Computed values

Within r2SCAN meta-GGA, an O atom (bonded to 2 In and 2 Zn; 2.48 Å from the defect) at interstitial H (charge -1; as a hydroxyl; nearest metals Zn at 2.2 Å, In at 2.5 Å, Zn at 2.5 Å, Zn at 2.6 Å and Zn at 2.7 Å) in amorphous In-Zn mixed oxide with a molar In-to-Zn ratio of 1:2 (remark: not checked against measurements; a learned potential made the glass; it may ionize in a larger cell; metals trap two of the electrons, and in HSE06 such forms are almost never as stable as charge +1; includes a lasting rearrangement of the glass; without the cell's charged background, about 0.2 eV higher per unit of positive charge; with the core hole its sign may differ) is found to have an initial-state O 1s binding-energy shift (relative to its element's mean in the defect-free film) of -0.23 eV and an initial-state O 1s binding-energy shift (relative to the same atom without the defect) of -0.44 eV. Within HSE06 on r2SCAN geometries, interstitial Cu at the Ga core of the 90° Shockley partial in GaSb (space group F-43m) (Burgers vector 1/6⟨112⟩, line along ⟨110⟩, glide plane (111), core structure: glide set, with the double-period reconstruction, one defect per 17.3 Å of line) (remark: the same calculation in r2SCAN missed its lab check in Si; includes the potential of a charged line, which depends on the cell; an electronic state is unsure) is found to have a binding energy to the dislocation (positive if they attract, Fermi level 0.1 eV above the valence band) of 0.73 eV and a binding energy to the dislocation (positive if they attract, Fermi level 0.68 eV above the valence band) of 0.73 eV. The band of the rock of CH3 bonded to Si (the lower in wavenumber of 2 such; 3 modes per cell) at the reacting site after the step O-H* + SiMe3(NC4H8) → O-SiMe2(NC4H8)* + CH4 on α-cristobalite SiO2(101) with 4.9 single silanols per nm² (1.6 nm² cell) was studied in DFT (PBEsol) (remark: such values missed their lab check in r2SCAN+rVV10; the product may have lower forms; less sure, as it couples to atoms that were held), where its harmonic wavenumber (intensity-weighted mean) equals 688 cm-1. Within r2SCAN with a full core hole, an O atom (neighbours Ga at 1.85 Å (which has 4 O), Ga at 1.87 Å (4 O), In at 2.05 Å (5 O)) in amorphous In-Ga-Zn oxide (In:Ga:Zn = 2:2:1) (defect-free, quenched sample 8, 1 eV broadening, energy scale calibrated to ZnO's measured peak) (remark: not checked against measurements; a learned potential made the glass) is found to have a peak cross-section of the O K-edge absorption (1st of 3 peaks) of 0.86 Mb, a peak cross-section of the O K-edge absorption (2nd of 3 peaks) of 1.29 Mb and a peak cross-section of the O K-edge absorption (3rd of 3 peaks) of 0.46 Mb.